Task: estimate the r²SCAN+SOC result for a neutral missing yttrium atom in YAu5 [F-43m] (simulation box of 24 atoms).
Answer: electronic density of states near the Fermi level (within about 0.4 eV) 0.408 states/eV per atom

Task: estimate the DFT-r2SCAN result for a neutral missing nickel atom in Co2NiAl3 [P3m1] (simulation box of 54 atoms).
Answer: electronic density of states near the Fermi level (within about 0.4 eV) 0.558 states/eV per atom and spin polarization near E_F -41.14 %

Q: What does DFT-r2SCAN give for bismuth at the antimony position in Pd2SbTe3 [P-3] (sublattice concentration 1/6)?
A: The electronic density of states near the Fermi level (within about 0.4 eV) is 0.450 states/eV per atom.

Q: What does HISS give for Rh6NiAl5 [Cmmm]?
A: The electronic density of states near the Fermi level (within about 0.4 eV) is 0.190 states/eV per atom, the spin polarization near E_F is -13.70 % and the largest atomic spin magnetic moment is 0.994 μB.

Task: estimate the DFT-r2SCAN result for TaTi2Nb3Pt2 [C2].
Answer: electronic density of states near the Fermi level (within about 0.4 eV) 0.700 states/eV per atom and energy of mixing ΔE_mix (reference states: Ta3Nb3Pt2 and Ti3Nb3Pt2, both in space group R32) -11.21 meV atom⁻¹

Q: What does DFT-HSE06 give for Ba2NiCu [R3m]?
A: The electronic density of states near the Fermi level (within about 0.4 eV) is 0.632 states/eV per atom.

Task: estimate the DFT-HSE06 result for WAl3 [I4/mmm].
Answer: electronic density of states near the Fermi level (within about 0.4 eV) 0.530 states/eV per atom

Task: estimate the DFT-HSE06 result for germanium at the aluminum position (next to 6 Al, 3 Hf and 3 Nb) in Hf3NbAl2C2 [P3m1] (sublattice concentration 1/8).
Answer: electronic density of states near the Fermi level (within about 0.4 eV) 0.235 states/eV per atom

Task: estimate the optB88-vdW result for CaZn2GaAl [I-4m2].
Answer: electronic density of states near the Fermi level (within about 0.4 eV) 0.345 states/eV per atom

Q: What does r²SCAN+rVV10 give for magnesium at the manganese position in MnFeRh4Al2 [P4/mmm] (sublattice concentration 1/4)?
A: The electronic density of states near the Fermi level (within about 0.4 eV) is 0.200 states/eV per atom, the spin polarization near E_F is 39.28 %, the net spin magnetisation per cell is 31.36 μB and the largest atomic spin magnetic moment is 3.908 μB.

Task: estimate the DFT-r2SCAN result for Ta4GaGeC2 [P-6m2].
Answer: electronic density of states near the Fermi level (within about 0.4 eV) 0.369 states/eV per atom

Task: estimate the DFT (LDA) result for phosphorus at the sulfur position (site 4 of 4) in TaWS4 [R3m] (sublattice concentration 1/16).
Answer: electronic density of states near the Fermi level (within about 0.4 eV) 0.344 states/eV per atom

Task: estimate the r²SCAN+D3(BJ)-ATM result for a neutral Mg vacancy (site 3 of 3) in Mg5In4Ga [P4/mmm] (40-atom cell).
Answer: electronic density of states near the Fermi level (within about 0.4 eV) 0.361 states/eV per atom

Task: estimate the DFT-HSE06 result for a neutral missing titanium atom in TiMo5Al2 [P-4m2] (simulation box of 32 atoms).
Answer: electronic density of states near the Fermi level (within about 0.4 eV) 0.461 states/eV per atom

Task: estimate the rVV10 result for HfZrVS6 [R3].
Answer: electronic density of states near the Fermi level (within about 0.4 eV) 0.438 states/eV per atom, spin polarization near E_F 85.08 % and largest atomic spin magnetic moment 1.053 μB

Q: What does DFT-PBEsol give for a neutral missing copper atom in Ti2MoCu [Fm-3m] (simulation box of 32 atoms)?
A: The electronic density of states near the Fermi level (within about 0.4 eV) is 0.803 states/eV per atom.

Q: What does rMS-RPBEl give for In2Ag4BiSb [Amm2]?
A: The electronic density of states near the Fermi level (within about 0.4 eV) is 0.362 states/eV per atom.

Q: What does DFT-PBEsol give for indium at the magnesium position in MgZr3Ti2 [P4/mmm] (sublattice concentration 1/4)?
A: The electronic density of states near the Fermi level (within about 0.4 eV) is 1.120 states/eV per atom.

Task: estimate the DFT-r2SCAN result for scandium at the yttrium position in YIr2GaSi [P4/nmm] (sublattice concentration 1/8).
Answer: electronic density of states near the Fermi level (within about 0.4 eV) 0.406 states/eV per atom

Task: estimate the MS0 result for thallium at the gallium position in Ba5Ga2Al3Sn [P-6m2] (sublattice concentration 1/6).
Answer: electronic density of states near the Fermi level (within about 0.4 eV) 0.427 states/eV per atom

Task: estimate the DFT (LDA) result for antimony at the tin position (site 2 of 3) in Ba2Rh3IrSn4 [P-4m2] (sublattice concentration 1/16).
Answer: electronic density of states near the Fermi level (within about 0.4 eV) 0.641 states/eV per atom

Task: estimate the DFT (LDA) result for zinc at the rhodium position (12-fold site) in Rh2Al5 [P6_3/mmc] (sublattice concentration 1/8).
Answer: electronic density of states near the Fermi level (within about 0.4 eV) 0.263 states/eV per atom

Task: estimate the r²SCAN+rVV10 result for cadmium at the tin position in RhSn2 [I4/mcm] (sublattice concentration 1/16).
Answer: electronic density of states near the Fermi level (within about 0.4 eV) 0.378 states/eV per atom

Q: What does r²SCAN+SOC give for BaSr15 [P4/mmm]?
A: The electronic density of states near the Fermi level (within about 0.4 eV) is 1.251 states/eV per atom.

Q: What does optB88-vdW give for Ta substituting for Ti in Heusler TiCo2Al [Fm-3m] (1 in 8)?
A: The electronic density of states near the Fermi level (within about 0.4 eV) is 0.578 states/eV per atom, the spin polarization near E_F is 41.20 %, the net spin magnetisation per cell is 9.022 μB and the largest atomic spin magnetic moment is 0.642 μB.

Task: estimate the DFT-HSE06 result for Al [I4/mmm].
Answer: electronic density of states near the Fermi level (within about 0.4 eV) 0.342 states/eV per atom

Task: estimate the DFT-r2SCAN result for a neutral Ga vacancy in HfGaS [P4/nmm] (24-atom cell).
Answer: electronic density of states near the Fermi level (within about 0.4 eV) 0.290 states/eV per atom

Q: What does DFT-r2SCAN give for a neutral missing scandium atom in Sc2PdCu [P4/mmm] (simulation box of 32 atoms)?
A: The electronic density of states near the Fermi level (within about 0.4 eV) is 0.670 states/eV per atom.

Q: What does DFT-r2SCAN give for ErNi4Cd [F-43m]?
A: The electronic density of states near the Fermi level (within about 0.4 eV) is 1.311 states/eV per atom, the spin polarization near E_F is -60.31 % and the largest atomic spin magnetic moment is 2.805 μB.

Q: What does DFT-HSE06 give for HfZr3N4 [P-6m2]?
A: The electronic density of states near the Fermi level (within about 0.4 eV) is 0.202 states/eV per atom.

Task: estimate the DFT-PBEsol result for sodium at the zirconium position in WC-type ZrTe (dopant: Na, 2.78%).
Answer: electronic density of states near the Fermi level (within about 0.4 eV) 0.348 states/eV per atom

Q: What does WC give for lead at the magnesium position in BaMgAg [Pnma] (sublattice concentration 1/8)?
A: The electronic density of states near the Fermi level (within about 0.4 eV) is 0.618 states/eV per atom.